Compound & Space group & Theory & Shear modulus [GPa] & Young's modulus [GPa] & Poisson ratio & Density [g/cm³] & Hydrostatic bulk modulus [GPa] & Universal anisotropy index \\
\hline
Ca$_{12}$Cu$_6$In & Im$\bar{3}$ & r²SCAN & 12.7 & 33.1 & 0.30 & 2.99 & 28.2 & 0.02 \\
LaCo$_2$Ge$_2$ & I4/mmm & r²SCAN & 64.6 & 161 & 0.24 & 7.70 & 104 & 0.32 \\
AgAu7Al2 & I4/mmm & r²SCAN & 20.8 & 59.2 & 0.42 & 14.2 & 125 & 1.5 \\
La2PdTe & Cmcm & r2SCAN+rVV10 & 23.9 & 63.7 & 0.33 & 7.16 & 63.5 & 1.1 \\
ordered Zr$_{0.75}$Ti$_{0.25}$Sb$_{0.5}$P$_{0.5}$ & P3m1 & r²SCAN & 72.5 & 181 & 0.25 & 6.36 & 120 & 0.71 \\
Sc$_3$AuGa$_5$ & P$\bar{6}$2m & r²SCAN & 63.8 & 158 & 0.24 & 7.08 & 102 & 0.25 \\
Ba$_2$ZnIn$_3$ & Cm & r²SCAN & 22.6 & 55.4 & 0.23 & 6.11 & 33.1 & 0.62 \\
Zr$_2$NiIr$_3$Si$_4$ & P$\bar{4}$m2 & r²SCAN & 61.1 & 167 & 0.37 & 10.1 & 206 & 0.82 \\
CuMnV4O12 & C2 & r2SCAN+U & 29.9 & 77.5 & 0.30 & 3.53 & 62.2 & 0.31 \\
RbZn2(BO3)Br2 & R32 & r²SCAN & 13.0 & 34.8 & 0.34 & 3.42 & 30.0 & 3.6 \\
K$_4$Na$_2$TeO$_6$ & P2$_1$/c & r²SCAN & 27.9 & 71.6 & 0.28 & 3.54 & 53.5 & 0.50 \\
UNiAl & P-62m & r²SCAN & 52.1 & 135 & 0.30 & 10.2 & 110 & 0.23 \\
D022 TaNi$_3$ & I4/mmm & r²SCAN & 104 & 274 & 0.31 & 12.3 & 244 & 0.59 \\
Pd9AuIn2 & P4/mmm & r²SCAN & 39.5 & 110 & 0.39 & 12.1 & 166 & 2.7 \\
Zr$_2$Ni$_4$AlSb & P$\bar{3}$m1 & r²SCAN & 75.5 & 196 & 0.30 & 7.74 & 159 & 0.12 \\
Ba$_4$P & Fdd2 & r2SCAN+rVV10 & 6.8 & 17.3 & 0.28 & 3.59 & 13.1 & 0.62 \\